First-principles data

According to r²SCAN, Ba2GaAl7 [P-4m2] has a smallest aluminum–aluminum separation d_min of 2.70 Å, a nearest-neighbour bond length d(Ga–Al) of 2.70 Å and a nearest-neighbour bond length d(Ba–Al) of 3.50 Å. At the r2SCAN+rVV10 level, (C6H8N4)Cl2 [C2/m, #12] shows a nearest-neighbour bond length d(H–N) of 1.04 Å, a nearest-neighbour bond length d(C–H) of 1.08 Å, a nearest-neighbour bond length d(C–N) of 1.34 Å and a nearest-neighbour bond length d(H–Cl) of 2.04 Å. According to r²SCAN, CeSmHo2N4 [P2/m, #10] has a nearest-neighbour bond length d(Ho–N) of 2.44 Å, a nearest-neighbour bond length d(Ce–N) of 2.48 Å and a nearest-neighbour bond length d(Sm–N) of 2.51 Å. According to r²SCAN, Sr2Pd4ZnGa3 [P-4m2, #115] has a nearest-neighbour bond length d(Pd–Ga) of 2.53 Å, a nearest-neighbour bond length d(Pd–Zn) of 2.57 Å and a nearest-neighbour bond length d(Sr–Pd) of 3.34 Å. At the r²SCAN level, BaCuIn2 [Cmcm, #63] shows a nearest-neighbour bond length d(Cu–In) of 2.69 Å and a nearest-neighbour bond length d(Ba–Cu) of 3.49 Å. According to r²SCAN, Ag3In(IO3)6 [P-1, #2] has a nearest-neighbour bond length d(I–O) of 1.80 Å, a nearest-neighbour bond length d(In–O) of 2.11 Å and a nearest-neighbour bond length d(Ag–O) of 2.32 Å. At the r²SCAN level, KHTeO3 [P-1, #2] shows a nearest-neighbour bond length d(H–O) of 1.00 Å, a nearest-neighbour bond length d(Te–O) of 1.85 Å and a nearest-neighbour bond length d(K–O) of 2.67 Å. According to r2SCAN+U+rVV10, MnGe2I6 [P-31m, #162] has a nearest-neighbour bond length d(Mn–I) of 2.93 Å and a nearest-neighbour bond length d(Ge–I) of 2.99 Å. At the r2SCAN+rVV10 level, C17H14N2O [P-1, #2] shows a nearest-neighbour bond length d(H–N) of 1.02 Å, a nearest-neighbour bond length d(C–H) of 1.08 Å, a nearest-neighbour bond length d(C–N) of 1.16 Å, a nearest-neighbour bond length d(C–O) of 1.23 Å and a smallest carbon–carbon separation d_min of 1.36 Å. At the r²SCAN level, Ba2Au5Ga3 [Ibam] shows a nearest-neighbour bond length d(Au–Ga) of 2.60 Å and a nearest-neighbour bond length d(Ba–Au) of 3.41 Å. According to r2SCAN+rVV10, C13H12Cl2FeN3O3 [P-1, #2] has a nearest-neighbour bond length d(H–O) of 0.98 Å, a nearest-neighbour bond length d(H–C) of 1.08 Å, a nearest-neighbour bond length d(C–O) of 1.23 Å, a nearest-neighbour bond length d(N–C) of 1.33 Å, a nearest-neighbour bond length d(N–Fe) of 2.09 Å and a nearest-neighbour bond length d(Fe–Cl) of 2.26 Å. At the r2SCAN+U level, BiTiWO6 [C2] shows a nearest-neighbour bond length d(W–O) of 1.90 Å, a nearest-neighbour bond length d(Ti–O) of 1.94 Å and a nearest-neighbour bond length d(Bi–O) of 2.29 Å. According to r2SCAN+U, NiAu2GaO4 [P-3m1, #164] has a nearest-neighbour bond length d(Au–O) of 1.99 Å, a nearest-neighbour bond length d(Ga–O) of 1.99 Å and a nearest-neighbour bond length d(Ni–O) of 2.00 Å. At the r2SCAN+rVV10 level, N2S3O5 [P21/c] shows a nearest-neighbour bond length d(S–O) of 1.41 Å and a nearest-neighbour bond length d(N–S) of 1.54 Å. At the r2SCAN+rVV10 level, K2TiBr4Cl2 [C2/m] shows a nearest-neighbour bond length d(Ti–Cl) of 2.32 Å, a nearest-neighbour bond length d(Ti–Br) of 2.52 Å and a nearest-neighbour bond length d(K–Cl) of 3.18 Å. According to r²SCAN, K4AuBi [C2/c, #15] has a smallest gold–gold separation d_min of 3.27 Å, a nearest-neighbour bond length d(K–Au) of 3.35 Å and a nearest-neighbour bond length d(K–Bi) of 3.57 Å.